First-principles data

Compound  Symmetry  System  Method  Remark  E_f [eV]
OsTl2NiO6  Fm-3m  neutral oxygen monovacancy (V_O), 40-atom host supercell, chemical potentials taken from the elemental phases  r2SCAN  not the ground state  2.5
TiW7  Im-3m  neutral W vacancy (next to 2 Ti and 6 W), 32-atom cell, W-rich  optB88-vdW  doubtful: it includes the strain energy of another functional's geometry  3.6
Cd3ZnSe2Te2  Pmm2  neutral Te vacancy (next to 2 Cd and 2 Zn), 32-atom cell, from the pure elements  PBEsol  -  2.4
InHf4C2As  P-6m2  neutral antisite carbon on the arsenic sublattice (C_As), 32-atom host supercell, chemical potentials taken from the elemental phases  PET-OMAD-S (machine-learned potential)  -  2.7
Cd4Hg3S6Se  R3m  neutral Hg vacancy (next to 1 S and 3 Se), 42-atom cell, from the pure elements  PBEsol  -  2.1
Cr3Mo5N8  Pmm2  neutral molybdenum monovacancy (V_Mo) (site 3 of 4), 32-atom host supercell, chemical potentials taken from the elemental phases  PBEsol  doubtful: the cells may be in different spin or electronic states, so their differences needn't come from the stated change  1.5
Al5InN3As3  Cm  neutral antisite aluminum on the arsenic sublattice (Al_As) (site 2 of 3), 36-atom host supercell, chemical potentials taken from the elemental phases  AM05  doubtful: it includes the strain energy of another functional's geometry  2.3
Na2SO3  P-3  neutral antisite sodium on the sulfur sublattice (Na_S), 36-atom host supercell, chemical potentials taken from the elemental phases  HSE06  doubtful: it includes the strain energy of another functional's geometry  7.1
NaCl-type InAs  -  neutral iron interstitial defect (Fe_i), 32-atom host supercell, In-rich regime  MACE-MPA-0 (machine-learned potential)  -  -0.4
InPt3Sr2Ge4  P-4m2  neutral strontium monovacancy (V_Sr), 30-atom host supercell, chemical potentials taken from the elemental phases  PET-OMAD-S (machine-learned potential)  -  3.5
Y2Zn5Si  P21/m  neutral Zn vacancy (5-fold site), 32-atom cell, from the pure elements  r2SCAN  -  1.5
ZnNiCoGe  F-43m  neutral antisite germanium on the cobalt sublattice (Ge_Co), 32-atom host supercell, chemical potentials taken from the elemental phases  r²SCAN+rVV10  doubtful: it includes the strain energy of another functional's geometry  2.5
InGaAs2  R3  neutral In vacancy (site 2 of 2), 32-atom cell, from the pure elements  MS1  doubtful: it includes the strain energy of another functional's geometry  2.0
GeSi13C2  Cm  neutral Si vacancy (site 4 of 10), 32-atom cell, from the pure elements  SG4  doubtful: it includes the strain energy of another functional's geometry  1.3
ZrSc5P6  C2/m  neutral antisite scandium on the phosphorus sublattice (Sc_P) (site 2 of 2), 36-atom host supercell, chemical potentials taken from the elemental phases  HSE06  doubtful: it includes the strain energy of another functional's geometry  6.0
Ba4Se2IBr  P2/m  neutral H interstitial, 32-atom cell, from the pure elements  PBEsol  -  -0.4